CdGaSbSe (space group R3m) was studied in HSE06 + spin-orbit coupling, where its thermoelectric power of the undoped crystal parallel to the a axis at 600 K equals -132 uV/K, its thermoelectric power of the undoped crystal parallel to the a axis at 900 K equals -103 uV/K, its Sc (undoped, 600 K) equals -690 uV/K and its Sc (undoped, 900 K) equals -500 uV/K.

Within r²SCAN + spin-orbit coupling, Ba2Cd2As3 (space group C2/m) (remark: The undoped crystal's own electrons and holes change the coefficient by 10 μV/K or more up to 10¹⁹ per cm³ at 600 K and up to 10¹⁹ at 900 K, and the second set's often at heavier doping and lower temperature too. Those values, of which some even have their sign reversed, hang on the gap, and on giving electrons and holes the same relaxation time. r2SCAN usually makes a gap too narrow. HSE06 gives these bands a gap of 0.65 eV) is found to have an intrinsic thermopower along the third most conductive direction at 300 K of -247 uV/K, an intrinsic thermopower along the third most conductive direction at 600 K of -166 uV/K and an intrinsic thermopower along the third most conductive direction at 900 K of -136 uV/K.

Within HSE06 + spin-orbit coupling, La3TiAs5 (space group P63/mcm) is found to have an intrinsic thermopower at 300 K of 9 uV/K, an intrinsic thermopower at 600 K of 18 uV/K and an intrinsic thermopower at 900 K of 24 uV/K.

BaP4Te2 (space group Pnma) was studied in HSE06 + spin-orbit coupling, where its thermoelectric power of the undoped crystal parallel to the a axis at 900 K equals 206 uV/K, its intrinsic b-axis thermopower at 900 K equals -563 uV/K and its Sc (undoped, 900 K) equals -240 uV/K.